Relaxed structures from a DFT study of the recoil ejection of O from the surface of Pt(111), with a quarter layer of O in fcc hollows (2×2)

They can include metastable forms, forms that only their symmetry keeps from distorting, and reference structures, such as a clean host or a free molecule. Many lattices were held, and may come from another functional. Learned potentials proposed many of the starting structures, and made any amorphous part.

A slab (4 O and 64 Pt atoms), relaxed in r2SCAN with the first 32 atoms held:
68
Lattice="11.1024 0 0 -5.5512 9.615 0 0 0 22" pbc="T T F"
Pt 0 1.603 2
Pt 2.776 1.603 2
Pt 5.551 1.603 2
Pt 8.327 1.603 2
Pt -1.388 4.006 2
Pt 1.388 4.006 2
Pt 4.163 4.006 2
Pt 6.939 4.006 2
Pt -2.776 6.41 2
Pt 0 6.41 2
Pt 2.776 6.41 2
Pt 5.551 6.41 2
Pt -4.163 8.814 2
Pt -1.388 8.814 2
Pt 1.388 8.814 2
Pt 4.163 8.814 2
Pt 1.388 0.801 4.266
Pt 4.163 0.801 4.266
Pt 6.939 0.801 4.266
Pt 9.715 0.801 4.266
Pt 0 3.205 4.266
Pt 2.776 3.205 4.266
Pt 5.551 3.205 4.266
Pt 8.327 3.205 4.266
Pt -1.388 5.609 4.266
Pt 1.388 5.609 4.266
Pt 4.163 5.609 4.266
Pt 6.939 5.609 4.266
Pt -2.776 8.012 4.266
Pt 0 8.012 4.266
Pt 2.776 8.012 4.266
Pt 5.551 8.012 4.266
Pt -1.37 2.39 6.521
Pt 4.181 2.39 6.521
Pt -2.768 4.804 6.526
Pt 0.021 4.801 6.521
Pt 2.783 4.804 6.526
Pt 5.573 4.801 6.521
Pt -4.146 7.198 6.521
Pt 1.406 7.198 6.521
Pt -5.544 9.611 6.526
Pt -2.754 9.608 6.521
Pt 0.008 9.611 6.526
Pt 2.797 9.608 6.521
Pt 1.406 2.394 6.649
Pt 6.957 2.394 6.649
Pt -1.369 7.202 6.649
Pt 4.182 7.201 6.648
Pt -1.371 3.999 8.768
Pt 4.18 3.998 8.767
Pt -4.147 8.806 8.768
Pt 1.405 8.806 8.768
Pt 0.065 1.629 8.915
Pt 2.735 1.628 8.9
Pt 5.616 1.629 8.915
Pt 8.286 1.628 8.9
Pt 1.398 3.939 8.915
Pt 6.95 3.939 8.915
Pt -2.71 6.437 8.915
Pt -0.04 6.436 8.9
Pt 2.841 6.437 8.915
Pt 5.511 6.436 8.9
Pt -1.377 8.747 8.915
Pt 4.174 8.746 8.915
O 4.174 0.797 10.056
O 9.725 0.797 10.056
O 1.399 5.604 10.056
O 6.95 5.604 10.056
